Simulation summary

dimerized Si(100)-(2×1) with one terminal Si-Cl bond per dimer atom, etch step (*Si)2(*SiCl)CCl → the surface without it + CCl2(g) (CCl2 leaving, with its neighbour's Cl; C in place of the reacting Si atom), A_cell = 1.18 nm² by r2SCAN+rVV10 (remark: for the first to leave a perfect terrace; its k-points omit Γ, so the gap may be too wide; other bonds change too) -> E_HOMO − E_vac of the slab (after the step, any gaseous product desorbed) -6.03 eV, bottom of the slab's unoccupied states relative to vacuum at the end of the step, with any evolved gas removed -5.28 eV